Simulation summary

At the r²SCAN+rVV10 level, the reaction Hf(MeCp)2Me(OMe) → C14H19HfO* + H* (by C-H scission; Hf(MeCp)2Me(OMe) = methoxo(methyl)bis(methylcyclopentadienyl)hafnium) at a full inhibitor layer of trimethoxy(propyl)silane (bound by Si(nPr)(OMe)3 → SiC6H15O3* + ½ H2; 1.9 per nm²), less one molecule per cell, on bare Ru(0001) (1.57 nm² cell) (remark: not checked against measurements; an unconfirmed saddle; other bonds change too) shows a transition-state level, with the zero of energy at the separated reactants of -0.98 eV, an activation energy from the adsorbed state of 0.76 eV and a ΔE$_{TS}$, inhibited minus uninhibited surface, each at its best site of 1.35 eV.
At the HSE06 on r²SCAN+rVV10 geometries level, the 5-cation-layer unsupported (101) slab of anatase TiO$_{2}$ (space group I41/amd) (without adsorbed species) (remark: not checked against measurements; these methods wrongly put other TiO2 phases below rutile) shows an energy relative to bulk rutile (P42/mnm) of 52.5 meV per cation and a bulk energy of the corresponding polymorph with respect to rutile (P42/mnm) of -91.7 meV per cation.
According to HSE06 ΔSCF, an O atom (bonded to 3 Al at 1.71 to 1.93 Å; 3.0 Å from the defect's centre; 2.9 Å into the amorphous Al2O3 from the interface at the N face (000-1) of GaN) at interstitial H (charge -1; 5.0 Å into the amorphous Al2O3 from the interface at the N face (000-1) of GaN) in a stack of Al2O3 on GaN(0001) (remark: atoms' shifts narrowly missed their lab check; one small model of the interface; the glass has partly ordered) has a change in the same atom's O 1s binding energy on introducing the defect of -0.29 eV.
At the r²SCAN on HSE06 geometries level, Cr at the Ga position in beta-Ga$_{2}$O$_{3}$ in C2/m (charge +2, spin 1/2, on the Ga site with 4 O at a mean 1.84 Å, about Cs symmetry, nucleus: O with 1 Cr at 1.69 Å and 1 Ga at 2.14 Å, 1.69 Å from the atom with the most spin) (remark: in a test radical the isotropic part was over 25% off the all-electron value) shows an a$_{iso}$(¹⁷O) of 0.25 MHz and a ¹⁷O dipolar hyperfine coupling T (A∥ = a$_{iso}$ + 2T) of -8.70 MHz.